According to r2SCAN, AuB2Pt2 (space group I4/mmm) has a reflectance dip wavelength of 720 nm and a dip reflectance of 40 %. At the r2SCAN level, Gd2Ir2O7 (space group Fd-3m) shows a free-carrier plasma frequency of 1.55 eV, an rms electron group velocity at E_F of 2.07 ×10⁵ m/s, a figure of merit ρ_0λ of 44.9 ×10⁻¹⁶ Ω m² and a current spin polarization of -99 %. According to r2SCAN+rVV10, Cl6Na2Np (space group P42/mnm) has a Np–Cl nearest-neighbor distance of 2.61 Å and a Na–Cl nearest-neighbor distance of 2.75 Å. At the r2SCAN shifted to the HSE06 gap level, CsCu3S5Sc2 (space group Cmcm) shows a n(0) of 2.73, an ε_∞ of 7.44, a refractive index at 589 nm of 3.09, a birefringence in the long-wavelength limit of 0.101, a Δn(589 nm) of 0.192 and a direct absorption onset at α = 1 μm⁻¹ of 2.34 eV. At the r2SCAN level, Cs2Np2O7 (space group C2/m) shows a volume per atom of 19.4 Å^3/atom. According to r2SCAN, BaLaON (space group Pca21) has a La–O nearest-neighbor distance of 2.41 Å, a La–N nearest-neighbor distance of 2.42 Å and a Ba–O nearest-neighbor distance of 2.62 Å. According to r2SCAN+rVV10, BaBr8Cs6 (space group R-3) has a ΔE(VB1–VB2) of 0.00 eV. At the r2SCAN+rVV10 level, CsSe3TbZn (space group Cmcm) shows a B/G ratio of 1.53, a v_l of 3.15 km s⁻¹, a transverse acoustic velocity of 1.86 km s⁻¹, an average sound velocity of 2.06 km s⁻¹, a T_Debye of 198 K and a κ_min of 0.40 W/m-K. At the r2SCAN+U+rVV10 level, Mn(N2H5)Cl3·2H2O (space group P21/c) shows a H–O nearest-neighbor distance of 0.98 Å, a N–H nearest-neighbor distance of 1.03 Å, a H–Cl nearest-neighbor distance of 2.15 Å and a Mn–O nearest-neighbor distance of 2.17 Å. At the r2SCAN level, Sc2ZnC (space group P63/mmc) shows a real part ε_1 of the complex permittivity for 633 nm light of 2.9 and an absorptive part ε_2 of the complex permittivity for 633 nm light of 11. According to r2SCAN, Y3BiO7 (space group P-1) has an average electron effective mass of 0.87 m0. At the r2SCAN level, Fe5Y (space group F-43m) shows an yttrium electric field gradient (V_zz) of 0.00 ×10²¹ V/m². According to r2SCAN, AcAuZn (space group P63/mmc) has a volume per atom of 25.4 Å^3/atom. According to r2SCAN+rVV10, CrTeBr (space group P3m1) has a volume per atom of 26.6 Å^3/atom. According to HSE06, Am3NbO6 (space group P21/c) has a computed band gap of 1.04 eV. At the r2SCAN level, Si4Ti2V3 (space group P21/c) shows an elastic modulus c11 of 334 GPa, an elastic modulus c12 of 121 GPa, an elastic modulus c13 of 83.6 GPa, an elastic modulus c22 of 339 GPa, an elastic modulus c23 of 82.0 GPa and an elastic modulus c33 of 378 GPa. At the r2SCAN level, B6Hf2Nb (space group P6/mmm) shows a lightness (L*) of 74, an a* (CIELAB colour) of -1, a CIE b* of -1 and a CIELAB chroma of 1. According to r2SCAN, Al4La2Pd3Pt (space group P-4m2) has a density of states at the Fermi energy including spin-orbit interaction of 0.69 per eV per atom. According to r2SCAN+rVV10, C18H14Cl2PdS2 (space group P-1) has an average volume of palladium atoms by Bader partitioning of 18.1 Å³, an average volume of carbon atoms by Bader partitioning of 11.4 Å³, an average volume of hydrogen atoms by Bader partitioning of 6.5 Å³, an average volume of sulfur atoms by Bader partitioning of 19.2 Å³ and an average volume of chlorine atoms by Bader partitioning of 31.6 Å³. At the r2SCAN level, Sc2TiZn6 (space group P6/mmm) shows a magnetization M of 0.13 μB/atom. According to r2SCAN+rVV10, AuBa7Bi2O2 (space group I4/mmm) has a 5p-projected electron count per Ba site in the occupied bands of 5.9, a band center ε_5p − E_F of occupied Ba states of -14.42 eV, a 5d-projected electron count per Au site in the occupied bands of 9.8, a band center ε_5d − E_F of occupied Au states of -4.02 eV, a 6s-projected electron count per Bi site in the occupied bands of 1.8 and a band center ε_6s − E_F of occupied Bi states of -10.47 eV. At the r2SCAN level, InRhSc2 (space group P4/mmm) shows a 3d-projected electron count per Sc site in the occupied bands of 1.8, a band center ε_3d − E_F of occupied Sc states of -2.37 eV, a 4d-projected electron count per Rh site in the occupied bands of 8.4, a band center ε_4d − E_F of occupied Rh states of -3.11 eV, a 5s-projected electron count per In site in the occupied bands of 1.2 and a band center ε_5s − E_F of occupied In states of -5.96 eV. At the r2SCAN level, orthorhombic lanthanum yttrium oxide (space group Pnma) shows a pressure derivative of the band gap of 9.6 meV/GPa, a computed dE_g/d ln V of -1.37 eV, a computed volume deformation potential of the minimum direct band gap of -1.19 eV and a K of 143 GPa. According to r2SCAN+rVV10, Na2C6O4Br2·4H2O (space group P-1) has a H–O nearest-neighbor distance of 0.97 Å, a C–O nearest-neighbor distance of 1.24 Å, a shortest C–C bond length of 1.40 Å, a C–Br nearest-neighbor distance of 1.90 Å and a Na–O nearest-neighbor distance of 2.31 Å.